We ran DFT (r2SCAN) on the (11-20) surface of NaCrSe2 (space group R-3m) (7.3 Å film) and found that its magnetization M is 0.75 μB/atom. When an atomically thin sheet of monoclinic Sb₄S₃Se₃ (space group Pm, no. 6) (1-layer) is calculated with PBE+D3(BJ) (remark: doubtful), the conduction band minimum below the vacuum level is 4.43 eV. When orthorhombic AlIn₃Sb₂As₂ (space group Cmm2, no. 35) is calculated with DFT (PBEsol), the Γ-point frequency of the computational cell's topmost phonon branch is 305.8 cm-1 and the formation energy referenced to the P4̄3m phases of AlIn₃As₄ and AlIn₃Sb₄ is 23.44 meV per atom. When an atomically thin sheet of trigonal CrI₃ (space group P3₁12, no. 151) (2 ML) is calculated with DFT (LDA), the magnetization M is 0.75 μB/atom. When the (110) facet of L10 PdNi (9.4 Å slab) is calculated with DFT (r2SCAN), the magnetization M is 0.63 μB/atom. When monoclinic Al₃GaTe₂Se₂ (space group C2, no. 5) is calculated with DFT (LDA), the DOS within ~0.4 eV of E_F is 0.108 states/eV per atom. We ran DFT (r2SCAN) on Pb3ZrSn2O9 (space group Amm2) and found that its conduction-band effective mass is 0.46 m_e. We ran MACE-MPA-0 (machine-learned potential) on CdTe and found that its Γ-point frequency of the computational cell's topmost phonon branch is 128.1 cm-1. When Mg substituting for Al (next to 4 P) in Al4P3As (space group Amm2) (under -1.2% of biaxial strain in the (001) plane, 1 in 16) is calculated with PET-MAD-S 1.6 (machine-learned potential), the energy of substitution is 0.68 eV. When GeSiCSn (space group P3m1) is calculated with RPBE, the DOS within ~0.2 eV of E_F is 0.054 states/eV per atom. When a (001) thin film of Sr₂CuO₄ (about 12 Å thick, orientation given in the ordered crystal's axes, with barium in place of the outermost strontium) is calculated with hybrid DFT (HSE06) (remark: doubtful: this k-mesh is coarse for a metal), the work function is 3.58 eV. We ran DFT (LDA) on a neutral H interstitial in trigonal TaGe₂ (space group P3₂12, no. 153) (supercell size: 27 atoms, chemical potential limit: Ge-rich) (remark: doubtful: it includes the strain energy of another functional's geometry) and found that its energy of formation is 0.57 eV. We ran DFT (PBE) on a Ge-on-In substitution in rhombohedral InGa₄P₂As₃ (space group R3m, no. 160) (1 in every 4 substituted) and found that its a-axis lattice constant is 4.054 Å, its lattice parameter c is 49.74 Å, its average bond length at the dopant site (4 nearest neighbors) is 2.502 Å and its relative change in mean atomic volume is -0.342 %. We ran r²SCAN+D3(BJ) on a P-on-Te substitution (site 3 of 8) in monoclinic ZrMo₃Te₈ (space group Pm, no. 6) (1 in every 16 substituted) and found that its a-axis lattice constant is 6.551 Å, its unit cell dimension b is 3.488 Å, its lattice parameter c is 13.65 Å, its average bond length at the dopant site (3 nearest neighbors) is 2.475 Å and its relative change in mean atomic volume is -0.235 %. We ran DFT (PBE) on the (010) facet of monoclinic PdNi₃GeSi (space group P2₁/m, no. 11) (7.5 Å slab) and found that its mean NN distance is 2.357 Å, its extent of the slab's atomic coordinates along the surface normal is 6.041 Å and its min. internuclear distance is 2.236 Å. We ran DFT (PBE) on a neutral Y-on-Sc antisite in trigonal YScAlN₃ (space group P3m1, no. 156) (pure-element reservoirs, 24-atom supercell) and found that its energy of formation is 0.81 eV.